Calculated properties

formula	space group	case	functional	remark	result	lab value
ZnMg$_3$O$_4$	Imm2, No. 44	-	rMS-RPBEl	-	calculated minimum direct band gap 3.097 eV	-
HgZnCdSe3	Cc	-2% uniaxial strain along [010]	Stillinger-Weber (force field)	-	frequency of the lowest Γ-point optical mode (negative values denote imaginary frequencies) 61.10 1/cm	-
GeSi$_5$	I$\bar{4}$m2, No. 119	-	r²SCAN	-	volume per atom 20.5 Å3/atom	-
Zn$_3$HfCd$_2$	P4/mmm, No. 123	-	mBEEF	-	calculated bandgap 0.00 eV	-
TbNaO$_2$	I4$_1$/amd, No. 141	(001) biaxial strain, ε = +1%	HISS	-	calculated bandgap 6.01 eV	-
NiFe$_2$Re	P4/mmm, No. 123	under an applied pressure of 2.5 GPa	SOGGA	doubtful: it relaxed to a cell whose proportions differ from the given one's by over 8%	volume per atom 11.0 Å3/atom	-
PbZnP$_2$	I$\bar{4}$2d, No. 122	-	HSE06	-	volume per atom 23.9 Å3/atom	-
InNbHf$_2$	P4/mmm, No. 123	-	GGA-PBEsol	-	calculated bandgap 0.00 eV	-
B20 RuSi	-	(111) biaxial strain, ε = -3%	GAM	-	volume per atom 12.0 Å3/atom	-
Cd$_2$Ag$_2$Ba$_2$S$_5$	C2/m, No. 12	-	GGA-PBEsol	-	effective mass of electrons 0.22 m0	-
Cd4SnGeO8	C2/m	+1.5% biaxial strain in the (010) plane, other dimensions held	HSE06	-	frequency of the lowest Γ-point optical mode (negative values denote imaginary frequencies) 61.43 1/cm	-
BaPb3-type Al$_3$Y	-	-	HISS+SOC	-	density of electronic states g(E) within roughly 0.4 eV on either side of the Fermi level 0.279 states/eV per atom	-
Mg2SiO4	Fd-3m	+2% biaxial strain in the (110) plane	r²SCAN	-	calculated minimum direct band gap 5.553 eV	unstrained Mg2SiO4 (forsterite, Pnma): band gap 8.7 eV (300 K, normal-incidence specular reflectance)
TiPdTe4	P-3m1	-	r²SCAN	-	mass density 6.642 g/cm³; average nearest-neighbor distance ⟨d$_{NN}$⟩ 2.739 angstrom; lattice parameter a 3.947 angstrom; unit-cell edge length c 12.32 angstrom; average Ti-site bond length (6 nearest neighbors) 2.802 angstrom	-
NbTa$_3$As$_4$O$_4$	P1, No. 1	-	r²SCAN	-	density of electronic states g(E) within roughly 0.4 eV on either side of the Fermi level 0.338 states/eV per atom	-
Zn$_2$HgMgS$_4$	R3m, No. 160	(0001) biaxial strain, ε = -2.4%	PET-MAD-S 1.6+D3(BJ) (machine-learned potential)	-	volume per atom 20.9 Å3/atom	-